First-principles data

compound & space group & case & method & remark & ²⁹Si isotropic hf coupling (A$_{xx}$ + A$_{yy}$ + A$_{zz}$)/3 [MHz] & axial component b of the ²⁹Si hyperfine tensor (A∥ = a + 2b) [MHz] \\
\hline
Si2N2O & Cmc21 & vacancy of N next to interstitial H, charge -1, spin 1/2, about C1 symmetry, nucleus: Si with 1 O at 1.68 Å, 2 N at 1.78 to 1.80 Å and 1 Si at 2.52 Å, 2.69 Å from the atom with the most spin & DD-PBE0 on HSE06 geometries & this charge is never the stable one; the isotropic part lacks core polarization & -67.7 & -17.9 \\